| compound | system | functional | remark | result |
|---|---|---|---|---|
| free-standing (101) slab of polar orthorhombic (Pca21) HfO₂ with 6 cation layers | [001] polar axis, 1×2 in-plane supercell, 1 extra O²⁻ on the positive surface and 1 missing from the negative surface per 73 Å² | r²SCAN+rVV10 | not checked against measurements; the k-mesh can miss a band edge | ionization potential (IP) on the positive-polarization side 6.41 eV; E_vac − E_VBM at the negative polar surface 6.14 eV; E_vac − E_CBM at the positive polar face 2.43 eV; electron affinity E_vac − EC on the side with negative bound polarization charge 2.16 eV; calculated electronic band gap (counting any surface states) 3.98 eV |
| vacuum-separated ZrO₂ (100) slab containing 6 cation planes and constructed from the antipolar orthorhombic structure (space group Pbca) | orientation given for a 10.1 × 5.3 × 5.1 Å bulk cell, each surface with 2 NH in place of 2 O per 27 Å² | HSE06 on r²SCAN+rVV10 geometries | this method missed its lab check; sensitive to the arrangement of H; the k-mesh can miss a band edge | ionization energy from the bulk VBM averaged over both surfaces 6.99 eV |
| free-standing (111) slab of polar orthorhombic (Pca21) Hf₀.₅Zr₀.₅O₂ with 5 cation layers | c-axis polarization, alternating hafnium and zirconium planes, uptake of 2 OH⁻ per 45 Å² on the positive face and as many H⁺ on the negative face | one-shot HSE06 on r²SCAN+rVV10 orbitals and geometries | this method missed its lab check; it may have no barrier to the lower form; sensitive to the arrangement of H; only metastable; the k-mesh can miss a band edge | depth of the bulk valence band maximum below the vacuum level of the positive polar face 6.51 eV; bulk-based ionization potential (IP) of the negative polar face 6.23 eV |